First-principles data

Task: estimate the HSE06 result for monoclinic MnHg2Cl6 (space group C2/m).
Answer: computed band-gap energy 3.10 eV

Task: estimate the HSE06 result for orthorhombic perovskite CaCoO3 (space group Pnma).
Answer: computed band-gap energy 0.44 eV

Q: What does HSE06 give for monoclinic LiGa(BO3)(OH)·H2O (space group Cc)?
A: The computed band-gap energy is 6.48 eV.

Q: What does HSE06 give for monoclinic CrHgCl2 (space group C2/m)?
A: The computed band-gap energy is 2.72 eV.

Task: estimate the r2SCAN result for cubic CeRb2TeO6 (space group Fm-3m).
Answer: computed band-gap energy 1.77 eV

Q: What does HSE06 give for rhombohedral In4YHo3Te8 (space group R-3m) (remark: 4f levels left out)?
A: The computed band-gap energy is 0.18 eV.

Task: estimate the r2SCAN result for Sc14ZrNb (space group Amm2).
Answer: computed band-gap energy 0.00 eV

Task: estimate the r2SCAN result for monoclinic Ag3RbSeS (space group C2/m).
Answer: computed band-gap energy 0.43 eV

Q: What does r2SCAN give for hexagonal TaScB4 (space group P6/mmm)?
A: The computed band-gap energy is 0.00 eV.

Q: What does r2SCAN give for hexagonal CuNi5Ge3 (space group P63/mcm)?
A: The computed band-gap energy is 0.00 eV.

Q: What does HSE06 give for Mn3AsO8 (space group P63mc)?
A: The computed band-gap energy is 0.00 eV.

Task: estimate the GW (G0W0 from r2SCAN) result for hexagonal CdTe (space group P6422).
Answer: computed band-gap energy 1.04 eV
As measured, CdTe (phase not stated) has a band gap of 1.44 eV (300 K, direct; zincblende and wurtzite not distinguished).

Q: What does HSE06 give for Rb2AgCdF6 (space group I4/mmm)?
A: The computed band-gap energy is 2.27 eV.

Task: estimate the HSE06 result for triclinic C22H16Cl2CuN8O8 (space group P-1).
Answer: computed band-gap energy 3.20 eV

Task: estimate the r2SCAN result for rhombohedral In3Ag8Sr (space group R3m).
Answer: computed band-gap energy 0.00 eV

Q: What does r2SCAN give for hexagonal MoCa3N3 (space group P63/m)?
A: The computed band-gap energy is 0.00 eV.